DFT results

Calculations on GaPbF7 (Imma) with r²SCAN+rVV10 yield a me* of 0.76 m0. With r²SCAN, without spin-orbit coupling, over all directions, we obtain for EuB2O4 (Pccn) a me* of 0.67 m0. With r2SCAN, we obtain for Ca4Sb6O13 (Amm2) a me* of 0.68 m0. With r²SCAN, over all directions, we obtain for LuCuO2 (R-3m) a me* of 0.70 m0. Calculations on BeZnS2 (I-42d) with r²SCAN, without spin-orbit coupling, over all directions yield a me* of 0.41 m0. With r2SCAN, we obtain for Y2BaO4 (Pnma) a me* of 0.67 m0. With r²SCAN+rVV10, we obtain for GeAs2O7 (P21/c) a me* of 0.49 m0. Calculations on 6H-BN (P63mc) with r²SCAN+rVV10, without spin-orbit coupling, over all directions yield a me* of 0.63 m0. Calculations on PbSn3S4O16F8 (P1) with r²SCAN+rVV10 yield a me* of 1.03 m0. Calculations on GaO2H2F (P-1) with r2SCAN yield a me* of 0.43 m0. With HSE06 with spin-orbit coupling where it matters, over all directions, we obtain for Be3SrO4 (P-62c) a me* of 0.50 m0. With HSE06 with spin-orbit coupling where it matters, over all directions, we obtain for BaC2 (P3121) a me* of 0.60 m0. Calculations on Ga12SrO19 (P63/mmc) with HSE06 with spin-orbit coupling where it matters, over all directions yield a me* of 0.29 m0. With r²SCAN+rVV10, we obtain for Fe2SrOS2 (Pmmn) a me* of 5.59 m0. Calculations on NbAgK2S4 (Fddd) with r²SCAN+rVV10 yield a me* of 1.93 m0. With r²SCAN+rVV10, we obtain for AlGaLiSbO6 (Pna21) a me* of 0.36 m0. With r²SCAN, without spin-orbit coupling, over all directions, we obtain for SnZn2SiP4 (I-4) a me* of 0.51 m0. Calculations on Al2Te2Se (Cmc21) (carriers: electrons) with HSE06 with spin-orbit coupling where it matters, over all directions yield a me* of 0.40 m0. Calculations on InAsO4 (Cmcm) with r²SCAN+rVV10 yield a me* of 0.31 m0. With r²SCAN, without spin-orbit coupling, over all directions, we obtain for AlZn2LiS4 (Pc) a me* of 0.29 m0. With r²SCAN+rVV10, we obtain for GaAlAs2O8 (P-1) a me* of 0.37 m0. With r²SCAN+rVV10, we obtain for AlGa2InO6 (C2/c) a me* of 0.29 m0. Calculations on SiC (Pnma) with r²SCAN, without spin-orbit coupling, over all directions yield a me* of 0.40 m0. In experiments on SiC (α, P63mc), the electron mass is 0.62 m_e (weighted average over directions). Calculations on beta-CuSCN (R3m) with r2SCAN yield a me* of 0.82 m0.